Computed values

According to rev-vdW-DF2, OH(ads) on θ-phase CuAl₂(001), Al termination (surface cell area 1.46 nm²) (remark: not checked against measurements; lies above a mixture of thinner and denser layers in rev-vdW-DF2) has a ΔE_f per adsorbate at 2.7 nm^-2 vs. H₂O(g) and H₂(g), mean of -1.52 eV.
According to optB88-vdW//rev-vdW-DF2, an adlayer of atomic I on Al-terminated RuAl(100) (1.07 nm² cell) (remark: not checked against measurements) has a mean energy of formation per adsorbate from I2(g) at 0.9 per nm² of -2.06 eV, a mean energy of formation per adsorbate from I2(g) at 1.9 per nm² of -2.02 eV, a mean energy of formation per adsorbate from I2(g) at 2.8 per nm² of -2.01 eV, a mean energy of formation per adsorbate from I2(g) at 3.7 per nm² of -1.99 eV, a mean energy of formation per adsorbate from I2(g) at 4.7 per nm² of -1.93 eV and a mean energy of formation per adsorbate from I2(g) at 5.6 per nm² of -1.87 eV.
According to optB88-vdW//rev-vdW-DF2, an adlayer of MoCp on Si-terminated hexagonal MoSi2(10-11) (surface cell area 1.78 nm²) (remark: not checked against measurements; the surface itself rearranges) has an average formation energy per adsorbed species at 3.4 per square nanometre, referred to solid molybdenum and the gases CH₄ and H₂ of 4.44 eV and an average formation energy per adsorbed species at 4.5 per square nanometre, referred to solid molybdenum and the gases CH₄ and H₂ of 5.11 eV.
At the optB88-vdW//rev-vdW-DF2 level, an adlayer of NH on Mo(321) (1.11 nm² cell) (remark: the surface itself rearranges; a forced packing, past saturation) shows a ΔE_f per adsorbate at 21.6 nm^-2 vs. NH₃(g) and H₂(g), mean of -0.01 eV.
According to RPBE//rev-vdW-DF2, C-adsorbed RuSi(110) (CsCl-type, mixed Ru/Si termination) (surface cell area 0.97 nm²) (remark: not checked against measurements) has a ΔE_f per adsorbate at 1.0 nm^-2 vs. CH₄(g) and H₂(g), mean of 2.74 eV and a ΔE_f per adsorbate at 4.1 nm^-2 vs. CH₄(g) and H₂(g), mean of 2.99 eV.
According to rev-vdW-DF2, SiF* on Ni/Si-terminated NiSi(111) (surface cell area 1.16 nm²) (remark: not checked against measurements; at best metastable in rev-vdW-DF2; lies above a mixture of thinner and denser layers in rev-vdW-DF2) has a mean formation energy per adsorbate at 12.1 per nm², referenced to HF(g), SiH₄(g) and H₂(g) of -1.23 eV.
According to RPBE//rev-vdW-DF2, I adlayer on the mixed Al/Ni-terminated NiAl(110) surface (surface cell area 0.94 nm²) (remark: not checked against measurements) has a mean energy of formation per adsorbate from I2(g) at 1.1 per nm² of -1.14 eV, a mean energy of formation per adsorbate from I2(g) at 2.1 per nm² of -1.15 eV, a mean energy of formation per adsorbate from I2(g) at 3.2 per nm² of -1.15 eV, a mean energy of formation per adsorbate from I2(g) at 4.3 per nm² of -1.15 eV, a mean energy of formation per adsorbate from I2(g) at 5.3 per nm² of -1.03 eV and a mean energy of formation per adsorbate from I2(g) at 6.4 per nm² of -0.97 eV.
According to rev-vdW-DF2, an acac overlayer on the (10-15) face of ruthenium (1.35 nm² cell, acac: acetylacetonate) (remark: not checked against measurements) has a mean formation energy per adsorbate at 0.7 per nm², referenced to CH₄(g), H₂O(g) and H₂(g) of 2.92 eV, a mean formation energy per adsorbate at 1.5 per nm², referenced to CH₄(g), H₂O(g) and H₂(g) of 3.02 eV, a mean formation energy per adsorbate at 2.2 per nm², referenced to CH₄(g), H₂O(g) and H₂(g) of 3.14 eV, a mean formation energy per adsorbate at 3.0 per nm², referenced to CH₄(g), H₂O(g) and H₂(g) of 3.45 eV and a mean formation energy per adsorbate at 4.4 per nm², referenced to CH₄(g), H₂O(g) and H₂(g) of 4.17 eV.